Computed values

| Compound | Case | Method | Remark | Result |
|---|---|---|---|---|
| the reaction Si2Cl6* → 2 SiCl3* on Co/Si-terminated CoSi(100) precovered with 0.6 iPr-dad per nm² | 1.56 nm² cell, iPr-dad: 1,4-diisopropyl-1,4-diazabutadiene | harmonic transition-state theory on optB88-vdW//rev-vdW-DF2 | the same calculation in rev-vdW-DF2 missed its lab check on clean surfaces' barriers; an adsorbed state may be short-lived; the saddle is mainly another motion than the bond's breaking; may be too fast, as any rise to the separated fragments isn't counted; further bonds break past the saddle | log10 k_fwd (s⁻¹) at 200 °C 11.2; log10 k_fwd (s⁻¹) at 300 °C 11.6; log10 k_fwd (s⁻¹) at 400 °C 11.8 |
| CH₂CHCH* → CHCHCH* + H* step on a θ-CuAl₂(101) slab with mixed Al/Cu termination | - | harmonic transition-state theory on RPBE//rev-vdW-DF2 | the surface itself rearranges | log10 k_fwd (s⁻¹) at 200 °C 2.1; log10 k_fwd (s⁻¹) at 300 °C 4.0; log10 k_fwd (s⁻¹) at 400 °C 5.4; log10 of the backward rate constant in site⁻¹ s⁻¹ at 300 °C and unit coverages 5.7 |
| surface reaction Ir(CH₂CHCH₂)(CO)_ads → Ir(CO)_ads + CH₂CHCH₂_ads over Ir(100) | - | harmonic transition-state theory on optB88-vdW//rev-vdW-DF2 | the same calculation in rev-vdW-DF2 missed its lab check on barriers | log10 k_fwd (s⁻¹) at 200 °C 9.9; log10 k_fwd (s⁻¹) at 300 °C 10.5; log10 k_fwd (s⁻¹) at 400 °C 10.9; log10 of the backward rate constant in site⁻¹ s⁻¹ at 300 °C and unit coverages 9.5 |
| reaction MoHCp(CO)* → MoH(Cp)* + CO* on Mo(110) | - | harmonic transition-state theory on r2SCAN+rVV10//rev-vdW-DF2 | the same calculation in rev-vdW-DF2 missed its lab check on barriers; only an estimate, as no saddle converged | log10 k_fwd (s⁻¹) at 200 °C 3.2; log10 k_fwd (s⁻¹) at 300 °C 5.0; log10 k_fwd (s⁻¹) at 400 °C 6.3 |
| reaction Sc(N(CH3)2)3* → Sc(CH3NCH2)(N(CH3)2)2* + H* on Al/Sc-terminated Al3Sc(111) precovered with 3.4 N(CH3)2 per nm² | supercell area of 2.03 nm² | harmonic transition-state theory on rev-vdW-DF2 | this method missed its lab check on clean surfaces' barriers; the layer rearranges into a higher form than its reference, and a lower one may exist; an adsorbed state may be short-lived; the surface itself rearranges; may be too fast, as any rise to the separated fragments isn't counted | log10 k_fwd (s⁻¹) at 200 °C 5.4; log10 k_fwd (s⁻¹) at 300 °C 6.6; log10 k_fwd (s⁻¹) at 400 °C 7.5 |
| the reaction SiH3CH3* → SiH2CH3* + H* on Si-terminated TaSi2(10-12) precovered with 7.9 CH3 per nm² | 1.53 nm² cell | harmonic transition-state theory on r2SCAN+rVV10//rev-vdW-DF2 | the same calculation in rev-vdW-DF2 missed its lab check on clean surfaces' barriers; the surface itself rearranges; the layer rearranges into a lower form than its reference; an adsorbed state may be short-lived; the layer has a lower arrangement that the search missed; counts from the reactant's rearranged layer; the top may be too high, as its layer is in a higher form than the reactant's; only an estimate, as no saddle converged | log10 k_fwd (s⁻¹) at 200 °C 10.6; log10 k_fwd (s⁻¹) at 300 °C 11.0; log10 k_fwd (s⁻¹) at 400 °C 11.2 |
| the reaction HCOOH* → CHOH* + O* on Rh(111) precovered with 3.0 PF3 per nm² | 1.01 nm² cell | harmonic transition-state theory on rev-vdW-DF2 | this method missed its lab check on clean surfaces' barriers; the barrier may be too high, as the path starts above the reactants' lowest state | log10 k_fwd (s⁻¹) at 200 °C 1.4; log10 k_fwd (s⁻¹) at 300 °C 3.3; log10 k_fwd (s⁻¹) at 400 °C 4.6 |
| NiHCl* → NiCl* + H* on the Al-terminated Ni₂Al₃(10-11) surface | - | harmonic transition-state theory on optB88-vdW//rev-vdW-DF2 | the same calculation in rev-vdW-DF2 missed its lab check on barriers | log10 k_fwd (s⁻¹) at 200 °C 9.8; log10 k_fwd (s⁻¹) at 300 °C 10.4; log10 k_fwd (s⁻¹) at 400 °C 10.9; log10 of the backward rate constant in site⁻¹ s⁻¹ at 300 °C and unit coverages 9.3 |
| reaction cyclo[C(CH3)N(CH3)SiHN(CH3)]* → SiHN(C(CH3)(NCH3))(CH3)* on Ni/Si-terminated NiSi(010) (axes b < a < c) | - | harmonic transition-state theory on optB88-vdW//rev-vdW-DF2 | the same calculation in rev-vdW-DF2 missed its lab check on barriers | log10 k_fwd (s⁻¹) at 200 °C 12.2; log10 k_fwd (s⁻¹) at 300 °C 12.4; log10 k_fwd (s⁻¹) at 400 °C 12.5; common logarithm of the rate constant of the back reaction in s⁻¹ at 300 °C 11.2 |
| the reaction CC(O)O* → CO2* + C* on Ru(10-15) precovered with 14.8 O per nm² | 1.35 nm² cell | harmonic transition-state theory on r2SCAN+rVV10//rev-vdW-DF2 | the same calculation in rev-vdW-DF2 missed its lab check on clean surfaces' barriers; the layer rearranges into a higher form than its reference, and a lower one may exist; the search may have missed a lower arrangement of the layer | log10 k_fwd (s⁻¹) at 200 °C 7.8; log10 k_fwd (s⁻¹) at 300 °C 8.9; log10 k_fwd (s⁻¹) at 400 °C 9.7 |
| reaction Al(CH3)3* → Al(CH3)2* + CH3* on Al-terminated RuAl(100) precovered with 3.1 (Cp) per nm² | supercell area of 1.61 nm² | harmonic transition-state theory on r2SCAN+rVV10//rev-vdW-DF2 | the same calculation in rev-vdW-DF2 missed its lab check on clean surfaces' barriers; the barrier may be far too high, as the path may not begin at the reactant's lowest pose | log10 k_fwd (s⁻¹) at 200 °C -8.6; log10 k_fwd (s⁻¹) at 300 °C -5.4; log10 k_fwd (s⁻¹) at 400 °C -3.1; log10 of the reactive sticking probability at 300 °C, assuming no blocking by the layer -16.7 |
| elementary step CH₃CHOH* + * → CH₃CHO* + H* on Pt(111) | - | harmonic transition-state theory on RPBE//rev-vdW-DF2 | - | log10 k_fwd (s⁻¹) at 200 °C 7.1; log10 k_fwd (s⁻¹) at 300 °C 8.0; log10 k_fwd (s⁻¹) at 400 °C 8.7; log10 of the backward rate constant in site⁻¹ s⁻¹ at 300 °C and unit coverages 13.1 |